DFT results

At the r2SCAN level, a defect pair of Si replacing Hf and W replacing Hf in HfZrO<sub>4</sub> (Pc, No. 7) (chemically ordered alloy, most stable configuration at every charge state) (remark: not checked against measurements) shows a relaxation volume in charge state 0 of -0.1 Å3. According to r2SCAN, interstitial Ge in cubic Sc2O3 (Ia-3) (in the lowest form on its migration path) (remark: an unsure charge correction; not checked against measurements) has a relaxation volume for q = +4, E<sub>F</sub> at the VBM of 12.6 Å3 and a relaxation volume ΔV<sub>rel</sub> of the +4 charge state, Fermi energy at the conduction band edge of 17.9 Å3.